Computed values

* NaLuPd6O8 in Pm-3, neutral O vacancy, 32-atom cell, from the pure elements: SCAN (remark: doubtful: it includes the strain energy of another functional's geometry) energy of formation 3.45 eV
* AlNaCs2F6 in Fm-3m, No. 225, neutral F vacancy, 40-site supercell: mTASK calculated largest eigenvalue gap in the neighborhood of the Fermi level 5.998 eV, calculated HOMO-LUMO energy gap ΔE_HL 5.068 eV
* RhTa(101) slab in P4/mmm, No. 123, thickness t = 9.1 Å: DFT-LDA (remark: doubtful: it includes the strain energy of another functional's geometry) specific surface energy 2.83 J/m^2
* Al4Cu9 in P-43m, No. 215, neutral Cu vacancy (site 4 of 6), 52-site supercell: r2SCAN+D4 average DOS within approximately ±0.4 eV of the Fermi level 0.200 states/eV per atom
* NiPtIrHf in Pmmm, No. 47, Ga dopant on a Pt site, substituted fraction x = 1/8: PET-OMat-S (machine-learned potential) substitutional energy 0.53 eV
* AuAgNa2Te2(11-20) slab in P-6m2, No. 187, thickness t = 7.0 Å: HSE06 hybrid DFT calculated lowest direct bandgap 2.268 eV
* RhTi3Hf2 in R-3m, No. 166, neutral Hf vacancy, pure-element reservoirs, 24-atom supercell: DFT (PBEsol) energy of formation 4.05 eV
* silicon monoselenide (SiSe) in Cmc21, No. 36, 2D sheet, 2 layers thick: HSE06+D3 (remark: doubtful) cleavage energy 0.19 J/m^2
* Al4GeSiO10 in Amm2, No. 38, neutral Al vacancy (site 1 of 2), 48-site supercell: r2SCAN meta-GGA (remark: doubtful) calculated HOMO-LUMO energy gap ΔE_HL 0.287 eV
* SnPd2Y(10-10) slab in P63/mmc, No. 194, thickness t = 11.8 Å: mBEEF (remark: doubtful: it includes the strain energy of another functional's geometry) specific surface energy 1.45 J/m^2
* Nb2TaC3(100) slab in P4/nmm, No. 129, thickness t = 7.9 Å: r2SCAN meta-GGA WF 3.75 eV
* ScYCS in R3m, No. 160, N dopant on a C site, substituted fraction x = 1/13: r2SCAN+rVV10 substitutional energy -2.86 eV